Crystal & Symmetry & Method & Result \\
\hline
Nb4Mo3Ir & Pmmm & r2SCAN & Im ε_inter at ħω = 0.5 eV 82; Im ε_inter at ħω = 0.75 eV 51; Im ε_inter at ħω = 1 eV 50; Im ε_inter at ħω = 1.25 eV 54; Im ε_inter at ħω = 1.5 eV 54; Im ε_inter at ħω = 2 eV 34 \\
Ru2Zn3Sn2 & Pnma & r2SCAN & Im ε_inter at ħω = 0.5 eV 15; Im ε_inter at ħω = 0.75 eV 14; Im ε_inter at ħω = 1 eV 9.9; Im ε_inter at ħω = 1.25 eV 10; Im ε_inter at ħω = 1.5 eV 13; Im ε_inter at ħω = 2 eV 13 \\
In2Sn2Bi & I4/mmm & r2SCAN+rVV10 & Im ε_inter at ħω = 3 eV 10; Im ε_inter at ħω = 5 eV 1.9 \\
Sc3MgIr4 & R-3m & r2SCAN & Im ε_inter at ħω = 3 eV 7.6; Im ε_inter at ħω = 5 eV 17 \\
Y3Ni6Sn5 & Immm & r2SCAN & Im ε_inter at ħω = 3 eV 12; Im ε_inter at ħω = 5 eV 9.6 \\
LiLaBi2 & P4/nmm & r2SCAN+rVV10 & Im ε_inter at ħω = 0.5 eV 26; Im ε_inter at ħω = 0.75 eV 11; Im ε_inter at ħω = 1 eV 6.6; Im ε_inter at ħω = 1.25 eV 5.7; Im ε_inter at ħω = 1.5 eV 6.6; Im ε_inter at ħω = 2 eV 11 \\
Ni6RuGa & Fmmm & r2SCAN & Im ε_inter at ħω = 0.5 eV 89; Im ε_inter at ħω = 0.75 eV 69; Im ε_inter at ħω = 1 eV 60; Im ε_inter at ħω = 1.25 eV 54; Im ε_inter at ħω = 1.5 eV 42; Im ε_inter at ħω = 2 eV 25 \\
HfAsS & Immm & r2SCAN & Im ε_inter at ħω = 3 eV 11; Im ε_inter at ħω = 5 eV 11 \\
SrY3 & P-6m2 & r2SCAN & Im ε_inter at ħω = 3 eV 7.5; Im ε_inter at ħω = 5 eV 2.8 \\
beta-Pd2As & - & r2SCAN & Im ε_inter at ħω = 0.5 eV 83; Im ε_inter at ħω = 0.75 eV 36; Im ε_inter at ħω = 1 eV 22; Im ε_inter at ħω = 1.25 eV 19; Im ε_inter at ħω = 1.5 eV 26; Im ε_inter at ħω = 2 eV 20 \\
Zr2BeP & P21/m & r2SCAN & Im ε_inter at ħω = 3 eV 13; Im ε_inter at ħω = 5 eV 10 \\
Ba3Ga2Si3 & Cmcm & r2SCAN & Im ε_inter at ħω = 3 eV 12; Im ε_inter at ħω = 5 eV 7.1 \\
rock-salt SmBi & - & r2SCAN+rVV10 & Im ε_inter at ħω = 3 eV 13; Im ε_inter at ħω = 5 eV 9.0 \\
ordered ScPtIn1.5Al0.5 & Cm & r2SCAN & Im ε_inter at ħω = 0.5 eV 35; Im ε_inter at ħω = 0.75 eV 27; Im ε_inter at ħω = 1 eV 31; Im ε_inter at ħω = 1.25 eV 34; Im ε_inter at ħω = 1.5 eV 27; Im ε_inter at ħω = 2 eV 19 \\
VNi4Pt4 & I4/mmm & r2SCAN & Im ε_inter at ħω = 0.5 eV 77; Im ε_inter at ħω = 0.75 eV 71; Im ε_inter at ħω = 1 eV 67; Im ε_inter at ħω = 1.25 eV 61; Im ε_inter at ħω = 1.5 eV 54; Im ε_inter at ħω = 2 eV 36 \\
CaRhPdGa2 & I-4m2 & r2SCAN & Im ε_inter at ħω = 0.5 eV 49; Im ε_inter at ħω = 0.75 eV 31; Im ε_inter at ħω = 1 eV 31; Im ε_inter at ħω = 1.25 eV 25; Im ε_inter at ħω = 1.5 eV 19; Im ε_inter at ħω = 2 eV 20 \\